When the reaction ScCp2Cl* + AlCl2* → ScCp2* + AlCl3* on Al/Sc-terminated Al3Sc(111) is calculated with rev-vdW-DF2, the Sc-Cl distance in the transition state (breaking bond) is 5.35 Å, the Cl-Al distance in the transition state (forming bond) is 3.20 Å, the magnitude of the transition state's imaginary frequency (rigid slab) is 24 cm-1, the net Bader charge on the adsorbate in the transition state is -0.91 e and the zero-point correction to the forward barrier is -0.03 eV.